First-principles data

| Crystal | Symmetry | Functional | Energy of formation [eV per atom] |
|---|---|---|---|
| LiGaGe | No. 216 | PBEsol | -0.29 |
| Ta2NbCN2 | P-6m2 | r²SCAN | -1.02 |
| ordered Sc0.5In0.5N | No. 123 | PET-OMAD-S (machine-learned potential) | -0.90 |
| Ni3AgIn2 | No. 187 | optB86b-vdW | -0.04 |